Calculated properties

* Ba3Cu3Sc4O12 (No. 140), (100) surface, terminated by 2 O over Ba and, on the other side, terminated by 2 O over Cu: r²SCAN mean E_surf 1.32 J m⁻², filled surface-state level above Ev 0.35 eV, depth of empty surface states below the conduction band minimum 0.36 eV, mean tensile surface stress averaged over in-plane directions 1.6 N/m